dangling bond on twofold Si-coordinated N with H added near the Si3N4/Si(001) interface, 0.7 Å on the silicon side of interface no. 1 by r2SCAN (remark: one site in one model; a lower structure may be missing; the same calculation in HSE06 missed its lab check) → binding energy (positive if bound) relative to interstitial H 4.3 Å into the amorphous Si3N4 (Fermi level at the VBM of Si) 1.31 eV, binding energy (positive if bound) relative to interstitial H 4.3 Å into the amorphous Si3N4 (Fermi level at mid-gap of Si) 1.31 eV, binding energy (positive if bound) relative to interstitial H 4.3 Å into the amorphous Si3N4 (Fermi level at the CBM of Si) 1.31 eV